First-principles data

Task: estimate the r2SCAN meta-GGA result for NaLi3Ag2Sb2 (space group P-4m2).
Answer: shear modulus G 26 GPa and Young's modulus (Y) 65 GPa